Calculated properties

| crystal | system | functional | remark | initial-state N 1s binding-energy shift caused by the defect (one atom 3.6 Å from the defect's centre) [eV] | initial-state N 1s binding-energy shift caused by the defect (one atom 3.7 Å from the defect's centre, the lower in value of 2 sorts there) [eV] | initial-state N 1s binding-energy shift caused by the defect (one atom 3.7 Å from the defect's centre, the higher in value of 2 sorts there) [eV] |
|---|---|---|---|---|---|---|
| SiO2 on the polar faces of Al0.25Ga0.75N | Ga dangling bond (backed by three N) with Si in place of the Ga (charge +2; 1.6 Å into the Al0.25Ga0.75N from the interface at the metal face (0001) of Al0.25Ga0.75N; nearest its centre are Si at 0.0 Å, N at 1.7 Å and N at 1.7 Å) in a stack | PBEsol on HSE06 geometries | atoms' shifts narrowly missed their lab check; one small model of the interface | 0.68 | 0.73 | 0.81 |